Computed values

With PBEsol, we obtain for H2 I4 K1 Tl1 (I422) (remark: doubtful) an orientationally averaged effective hole mass (harmonic average) of 0.804 m_e.